We ran rev-vdW-DF2//r2SCAN+rVV10 on the etch step (*Ge)(*Si)(*SiH)GeH + H2O(g) → (*Ge)(*Si)GeH(OH) + *SiH2 (H2O breaking the Ge-Si dimer bond) on (2×1)-reconstructed Si₀.₅Ge₀.₅(100) surface with each dimer atom terminated by one hydrogen atom (at the Ge that starts bonded to H at 1.54, Si at 2.40, Si at 2.46 and Ge at 2.44 Å, whose 2.46 Å bond breaks, 1.22 nm² cell) (remark: not checked against measurements; one random arrangement of the alloy) and found that its initial-state adsorption energy Ead (negative for binding) is -0.22 eV and its reaction energy ΔEr (product relative to isolated reactants) is -0.05 eV.
We ran r2SCAN on HSE06 geometries on Re(Si) in beta-Si₃N₄ (space group P6₃/m) (charge +1, spin 1, about Cs symmetry, nucleus: Si with 4 N at 1.71 to 1.76 Å, 2.93 Å from the atom with the most spin) and found that its integrated spin magnetization in the atom's Voronoi volume is 0.013 electrons.
When Mg on Ga's site next to N on As's site in zinc-blende GaAs (space group F-43m) (charge -1, C3v symmetry, local vibrational mode: the 3rd highest of 3) is calculated with DFT (r2SCAN), the proportion of the vibrational mode's kinetic energy localised on the magnesium of the defect is 0.52, the mode KE fraction on one Ga at 2.03 Å from defect N (max. of 3 values) is 0.07, the fraction of the mode's kinetic energy on a Ga atom 2.03 Å from the defect's N atom (2nd largest fraction among 3 such atoms) is 0.07, the mode KE fraction on one Ga at 2.03 Å from defect N (3rd highest of 3 values) is 0.07, the proportion of the vibrational mode's kinetic energy localised on the nitrogen of the defect is 0.06 and the highest single-atom kinetic energy fraction of the mode among 3 As neighbors at 2.62 Å from the defect Mg atom is 0.04.
When bilayer CaBr₂ in the CdI₂ structure, parallel, AbC BcA stacked (sites lettered from the bottom, anions in capitals) is calculated with optB86b-vdW (remark: not checked against measurements), the VBM energy with the top-side vacuum level set to zero is -7.547 eV and the conduction band edge Ec relative to the vacuum level on the upper side is -2.866 eV.
When a Ge vacancy near the SiO₂/Ge(001) interface (4.9 Å into the Ge from interface 1, at a site bonded to 4 Ge) is calculated with HISS (remark: one site in one model; one charge is only metastable; not converged with the cell's size; the same calculation in HSE06 missed its lab check), the trap energy ET − EV for the +1/0 transition, referenced to the Ge valence band is -0.10 eV.
When a C atom (bonded to H, 2 C and Ru, and to Mo of the surface; C-C 1.44 to 1.49 Å, C-Ru 2.18 Å, C-surface Mo 2.46 Å) of intact adsorbed (benzene)(1,3-cyclohexadiene)ruthenium on pristine Mo(110) (coverage 0.89 per nm²) is calculated with PBEsol ΔSCF on r2SCAN+rVV10 geometries (remark: its lab check passed, but had no case like this; partly dissociated, with a bond stretched by over 18%), the binding energy of the C 1s photoemission line (zero at the Fermi level, calibrated using one measured line) is 284.76 eV.
We ran ωB97M-V/C-PCM//B3LYP-D4 on hydrolysis of the In–N bond in the InN cluster model In(NH₂)₂(NH₃)-NHIn(NH₂)₂(NH₃) by H2O in aqueous solution (3 further explicit waters, in pure water, hydrolysis) (remark: this method missed its lab check; includes the metal's uptake of water; the metal may hold too few waters; forms with a further bridge, which can be much lower, were left out) and found that its Gibbs free energy of association of the separated reactants into the reactant complex at 25 °C is -164.5 kJ/mol, its G(TS) − ΣG(isolated reactants) for In–N bond cleavage at 25 °C is -124.4 kJ/mol and its Gibbs free energy change from the separated reactants to the product complex at 25 °C is -140.9 kJ/mol.
We ran r2SCAN on HSE06 geometries on the (Cl(O)–Ta(Zr)) defect complex in baddeleyite (ZrO₂) (charge 0, spin 1, on the O site with 3 Zr at a mean 2.09 Å, about C1 symmetry, nucleus: Cl with 1 Ta at 2.36 Å, 2 Zr at 2.44 to 2.61 Å and 3 O at 2.65 to 2.71 Å, part of the defect, 2.36 Å from the atom with the most spin) (remark: the isotropic part lacks core polarization; in a test radical the isotropic part was over 25% off the all-electron value) and found that its ³⁵Cl isotropic hyperfine coupling constant is -1.37 MHz and its anisotropic HFCC b for ³⁵Cl (A∥ = a_iso + 2b) is -0.70 MHz.
We ran HSE06 ΔSCF on an O atom (bonded to 2 Si at 1.62 Å with an angle of 132°; 3.2 Å from the defect's centre; 4.8 Å into the amorphous SiO2 from the other interface) at interstitial H (charge -1; 3.8 Å into the amorphous SiO2 from the interface) in a stack of model structure 2 for the SiO₂-on-Si(001) system (remark: atoms' shifts narrowly missed their lab check; one small model of the interface) and found that its O 1s CLS vs. the same atom with the defect absent is -0.51 eV.
We ran HSE06 on r2SCAN geometries on an O atom (bonded to 4 Zn; 3.66 Å from the defect) at an O vacancy holding one H (charge -1; as H on metal; the missing O was bonded to 1 Ga and 3 Zn; nearest metals Ga at 1.7 Å, Zn at 1.9 Å, Zn at 2.1 Å, Zn at 2.3 Å and Ga at 3.5 Å) in amorphous Ga-Zn-O with Ga:Zn = 1:2 (remark: such values missed their lab check; a learned potential made the glass; metals trap two of the electrons, and in HSE06 such forms are almost never as stable as charge +1) and found that its ¹⁷O C_Q is 1.73 MHz.
We ran HSE06-D3(BJ)//r2SCAN+rVV10 with a CCSD(T) cluster correction on the etch step (*NH)SiF2(CH3) + HF(g) → *NH2 + SiF3(CH3)(g) (HF breaking the last Si-N back bond) on α-cristobalite SiO2(101) with 4.9 single silanols per nm² (1.63 nm² cell) (remark: r2SCAN+rVV10 missed its lab check on barriers) and found that its activation energy from the adsorbed state is 0.58 eV, its ETS (relative to separated reactants) is 0.17 eV, its reverse activation barrier with respect to the adsorbed final state is 1.14 eV and its maximum energy increase from any state to any later state along the reaction path, counting desorption is 0.58 eV.
When adsorbed cyclo[CH(SiCl₂)CHCHCHCH] on TiSi₂(131) in the C54 structure with Si/Ti termination (lattice axes ordered a < b < c) is calculated with optB88-vdW//rev-vdW-DF2 (remark: the same calculation in rev-vdW-DF2 missed its lab check; some starts fell apart, so it may be short-lived), the E_form using HCl, SiH₄, CH₄ and H₂ gases as references is 1.47 eV.
When a bilayer of GaSe-type GaInTe2 (Te-Ga-In-Te from the bottom) with its upper layer shifted 7/12 of the cell's long diagonal from AbbA AccA stacking (sites lettered from the bottom, anions in capitals, AbbA BaaB is at 1/3) is calculated with r2SCAN+rVV10 (remark: not checked against measurements), the E_rel vs. AbbA BaaB stacking is 12.59 meV per unit cell, the vertical separation between the closest atomic planes of neighboring layers is 3.531 Å and the Δφ (electrostatic potential in vacuum, above minus below) is -244.1 mV.
We ran RPBE on copper diffusion along the (001) Σ5 twist boundary in fcc Al (remark: the same calculation in r2SCAN missed its lab check; may depend on the cell's width) and found that its Em(Cu_Al–V_Al) along [310] is 0.46 eV, its Em(Cu_Al–V_Al) along [1̄30] is 0.46 eV and its Em^[1̄30] (Cu interstitial/interstitialcy) is 0.52 eV.
When atomic I adsorbed on Ru/Si-terminated CsCl-type RuSi(110) precovered with 3.1 PF3 per nm² (0.97 nm² cell) is calculated with rev-vdW-DF2, the q_Bader(ads) is -0.20 e, the change in surface work function after adsorption is -0.06 eV and the highest unscaled harmonic adsorbate frequency ω_max is 114 cm⁻¹.
We ran r2SCAN-D4/SMD//B3LYP-D4 on aqueous cleavage of the Ge-O bond in Ge(GeH₃)(OH)₂-OGeH₃ (cluster model of germanium's native oxide) by HF (3 further explicit waters, etchant at 1 mol/L, associative path) (remark: this method missed its lab check; the change with temperature is unreliable) and found that its lg(k/s⁻¹) per bond from Eyring theory at 80 °C and c(etchant) = 1 mol/L is 3.6.
When an O atom (bonded to 4 Zn at 1.98 to 2.05 Å) in amorphous Ga-Zn oxide (Ga:Zn = 1:5) (defect-free, quenched sample 3) is calculated with HSE06 on r2SCAN geometries (remark: such values missed their lab check; a learned potential made the glass), the ¹⁷O C_Q is -1.76 MHz.
When the band of the C-H stretch of CH3 bonded to two Rh (the higher in wavenumber of 2 such; one mode per cell) at the reacting site before the step Me* + H* → CH4 (earlier: CH4 dissociates at a bond to H) on bare Rh(111) surface (1.0 nm² cell) is calculated with rev-vdW-DF2, the mean internuclear distance r of the bonds taking part in the stretch is 1.103 Å.
We ran rev-vdW-DF2 on r2SCAN+rVV10 geometries on h-BN monolayer (free-standing) with a four-atom hole from one N and its three neighbours, 6 rim atoms each holding one H, plus one Cl atom (where it lands) and found that its total spin magnetic moment is 1 Bohr magnetons.
We ran DFT (r2SCAN) on a Zn atom (bonded to 4 O; 2.45 Å from the defect) at interstitial H (charge +1; as a hydroxyl; nearest metals Zn at 2.4 Å, Zn at 2.5 Å, Zn at 2.7 Å, Zn at 2.8 Å and Ga at 3.1 Å) in In-Ga-Zn oxide (amorphous, 3:1:2 metal atomic ratio) (remark: such values missed their lab check; a learned potential made the glass) and found that its ⁶⁷Zn C_Q is 23.8 MHz and its EFG asymmetry parameter η is 0.64.
We ran ωB97M-V//r2SCAN+rVV10 on WF₆/GaN(101̄0) with Ga–F capping on every top Ga and N–H capping on every top N (coverage 1.01 per nm², intact) (remark: not checked against measurements) and found that its E_ads (negative for stable adsorption) is -0.47 eV.
We ran r2SCAN+rVV10 on tetragonal (P42/nmc) Hf0.75Zr0.25O2 with Mg on 3.12% of the cation sites and compensating vacancies on 1.56% of the O sites (stress-free, one quasi-random Hf23Zr8MgO63 cell) and found that its effective coordination number of O is 3.3 and its mean bond length of oxygen atoms is 2.140 Å.
We ran DFT (r2SCAN) on Hf diffusion along the (11-21)[1-100] symmetric tilt grain boundary in hcp Ru (remark: this method missed its lab check) and found that its relative energy of substitutional Hf, referenced to the most stable Hf state there is 0.00 eV and its energy of the Hf_Ru–v_Ru pair above the most favourable Hf configuration there is 1.37 eV.
We ran PBE0-D3(BJ)//ωB97X-D3(BJ) on gaseous Ga(OH)(Me-amd)2 (name: bis(N,N'-dimethylacetamidinato)(hydroxo)gallium) (remark: not checked against measurements) and found that its vertical ionization energy is 7.15 eV and its AIE is 6.88 eV.